Calculated properties

tetragonal O6 Sc2 Sr3 (I4/mmm, No. 139), start: r²SCAN / GW (G0W0@r²SCAN) / computed E<sub>gap</sub> 4.7 eV
tetragonal Ge7 Hf24 O64 Sn1 (P-42m, No. 111) / HSE06 hybrid DFT / computed E<sub>gap</sub> 6.2 eV
alpha-Cs<sub>2</sub>MoO<sub>4</sub> / HSE06 hybrid DFT / computed E<sub>gap</sub> 6.2 eV
defect chalcopyrite CdGa<sub>2</sub>S<sub>4</sub> / r²SCAN+rVV10 / computed E<sub>gap</sub> 2.7 eV [measured: band gap 3.44 eV (single crystal, photoelectric measurements)]
orthorhombic N2 O1 Ti1 Zn2 (Cmc2<sub>1</sub>, No. 36) / HSE06 hybrid DFT / computed E<sub>gap</sub> 3.4 eV
As3O2S3 (I4/mmm) / HSE06 hybrid DFT / computed E<sub>gap</sub> 0.2 eV
X1-La<sub>2</sub>SiO<sub>5</sub> / HSE06 hybrid DFT / computed E<sub>gap</sub> 6.2 eV [measured: optical gap 4.94 eV (undoped, indirect-allowed Tauc plot, diffuse reflectance)]
tetragonal Ga2 Mg1 Te4 (I-4, No. 82) / HSE06 hybrid DFT / computed E<sub>gap</sub> 2.2 eV
orthorhombic Al1 I1 Te1 (Pnma, No. 62) / HSE06 hybrid DFT / computed E<sub>gap</sub> 3.1 eV
trigonal Al1 Ge1 Te3 (P-31m, No. 162) / HSE06 hybrid DFT / computed E<sub>gap</sub> 1.8 eV
ZrFeAl (Cmcm) / r2SCAN meta-GGA / computed E<sub>gap</sub> 0.0 eV
KGdPdO3 (C2/m) / HSE06 hybrid DFT / computed E<sub>gap</sub> 2.4 eV
monoclinic Bi1 In11 S36 Y12 (Pm, No. 6) / HSE06+D3 / computed E<sub>gap</sub> 2.5 eV
tetragonal Ag1 Cu1 In2 S4 (I-4, No. 82) / HSE06 hybrid DFT / computed E<sub>gap</sub> 1.3 eV
monoclinic O5 Pa1 Sb1 (C2/c, No. 15) / DD-r²SCANH with spin-orbit coupling / computed E<sub>gap</sub> 5.4 eV
rhombohedral Bi1 Cs3 Hg6 (R3m, No. 160) / r²SCAN+rVV10 / computed E<sub>gap</sub> 0.2 eV